Simulation summary

Task: estimate the DFT (PBEsol) result for In-site Zn (next to 1 As and 3 P) in In2B2AsP3 (Pm, #6) (1-in-8 replacement).
Answer: unit-cell parameter a 6.307 angstrom, cell parameter along the b axis 3.638 angstrom, c-axis length 6.634 angstrom, mean dopant-site bond length (CN = 4) 2.307 angstrom and relative change in volume per atom -2.612 %